First-principles data

Calculations on Lu3InN4 (space group C2/c, monoclinic) with r2SCAN+rVV10 (remark: doubtful: it includes the strain energy of another functional's geometry) yield an energy relative to the C2/m order with 42% unlike pairs of -0.339 meV/atom.

Calculations on ordered Sc0.75In0.25N (space group C2/m, monoclinic) (C2/m chemical order, 46% hetero-pairs) with PW91 (remark: doubtful: it includes the strain energy of another functional's geometry) yield an energy relative to the C2/m order with 42% unlike pairs of 11.04 meV/atom.